compound; symmetry; theory; average Rb-site bond length (6 nearest neighbors) [Å]
Rb2NiPbO4; P2/m; r²SCAN; 2.817